Simulation summary

Crystal	Space group	Case	Functional	Remark	Result
rhombohedral Al2O3 (alumina)	R-3c	corundum-type, isotropic in-plane tensile strain in (10-10), zero stress normal to the plane	DFT-r2SCAN	past the first instability in r2SCAN	energy relative to the unstrained crystal at 9.4% in-plane biaxial strain 206.3 meV/atom; energy relative to the unstrained crystal at 9.8% in-plane biaxial strain 221.5 meV/atom; energy relative to the unstrained crystal at 10% in-plane biaxial strain 229.6 meV/atom; energy relative to the unstrained crystal at 10.2% in-plane biaxial strain 239.2 meV/atom; energy relative to the unstrained crystal at 10.5% in-plane biaxial strain 248.1 meV/atom; energy relative to the unstrained crystal at 11% in-plane biaxial strain 262.6 meV/atom
bare Ru(0001)	-	reaction Hf(OiPr)4 → C12H27HfO4* + H* (by C-H scission; Hf(OiPr)4 = tetraisopropoxohafnium) at a full inhibitor layer of (dimethylamino)trimethylsilane (bound by SiMe3(NMe2) → SiC5H14N* + ½ H2; 1.9 per nm²), less one molecule per cell,, 1.57 nm² cell, gas at 10 Pa	transition-state theory on rev-vdW-DF2//r²SCAN+rVV10	not checked against measurements; assumes that the H is carried off; with estimated vibrations	log10 of the net turnover frequency in s⁻¹ at 150 °C, neglecting competing reactions 3.3; log10 of the net turnover frequency in s⁻¹ at 250 °C, neglecting competing reactions 3.6; log10 of the net turnover frequency in s⁻¹ at 350 °C, neglecting competing reactions 2.5
bare W(110)	-	reaction [CH3O3S]* + HfCl4 → Cl* + [CH3O3S]HfCl3* at a full inhibitor layer of methanesulfonic acid (bound by MeSO3H → CH3SO3* + ½ H2; 6.1 per nm²), less one molecule per cell,, 1.48 nm² cell, gas at 10 Pa	transition-state theory on rev-vdW-DF2//r²SCAN+rVV10	not checked against measurements; an unconfirmed saddle; with estimated vibrations	log10(k/s⁻¹) from the adsorbed state at 250 °C 5.0
amorphous InGaZnO4 (a-InGaZnO4)	-	Zn atom (bonded to 4 O; 3.12 Å from the defect) at interstitial H (charge -1; as a hydroxyl; nearest metals Zn at 2.5 Å, Ga at 2.7 Å, Zn at 2.7 Å, In at 2.8 Å and Zn at 2.8 Å)	LAK on r²SCAN geometries	such values missed their lab check; a learned potential made the glass; metals trap two of the electrons, and in HSE06 such forms are almost never as stable as charge +1; includes a lasting rearrangement of the glass	C_Q (e²qQ/h) of ⁶⁷Zn 29.3 MHz
Al(C2H5)Cl on Al-terminated γ-TiAl(110)	-	-	rev-vdW-DF2	-	adsorbate net charge from Bader charge analysis -0.59 e; adsorbate-induced work function change, one adsorbate per 1.37 nm² 0.13 eV; wavenumber of the stiffest harmonic adsorbate mode 2983 cm^-1
SiBrCl* → SiCl* + Br* on the Si-terminated NbSi2(10-12) surface	-	-	rev-vdW-DF2	this method missed its lab check; the saddle has no imaginary mode on a rigid slab; the surface itself rearranges	intrinsic activation energy of the surface step, from the adsorbed reactant 0.11 eV
slab model of the tetragonal HfO2 (001) surface (P42/nmc, free-standing, 6 cation layers)	-	clean (1×2) slab, indexed to a 3.6 Å × 3.6 Å × 5.2 Å cell	r²SCAN+rVV10	not checked against measurements	ΔE_bulk of the parent phase relative to the m-phase (P21/c) 127.8 meV per cation
gas-phase reaction TaCl4Br → TaCl3Br + Cl	-	-	r²SCAN-D4//PBE0-D3(BJ)	-	bond strength as the dissociation enthalpy at T = 298 K 361.9 kJ mol⁻¹
Ta substituting for Rh at the Σ3 (112)[1-10] symmetric tilt grain boundary in CsCl-type RhAl	-	one solute atom per 0.87 nm²	DFT-PBEsol	not checked against measurements	E_seg,min (from a substitutional site in bulk RhAl, negative if bound) -1.21 eV
CO on the bare RuAl(110) surface	-	non-dissociative adsorption, θ = 1.00 nm⁻²	r²SCAN+rVV10	-	Q_Bader(adsorbate), net -0.28 e; adsorption-induced work function change 0.30 eV
amorphous SiO2 with 4.1 OH per nm²	-	band of the O-H stretch of hydrogen-bonded OH bonded to Hf and Si (one mode per cell) at the reacting site before the step O-H* + O-HfCl3* → (O)2HfCl2* + HCl (earlier: HfCl4 binds at O-H and loses Cl as HCl), 1.5 nm² cell	r²SCAN+rVV10	not checked against measurements; one small patch, and a learned potential made the glass	per-cell infrared absorption intensity for light polarized normal to the surface 96 km/mol
Y-doped, O-deficient Pca2_1 ZrO2 with Y on 6.25% of cation sites and O vacancies on 1.56% (charge-compensating) plus 1.56% (uncompensated) of the O sites	-	σ = 0, Zr30Y2O62 SQS (one configuration), homogeneous P reversal through Pbcm, O anions traversing the metal planes	DFT-PBEsol	not checked against measurements	activation barrier for ferroelectric switching 131.7 meV per formula unit; energy difference between the reversed and initial states at fixed dopant positions 10.0 meV per formula unit; switched charge density along c divided by two (Ps) 66.7 μC cm⁻²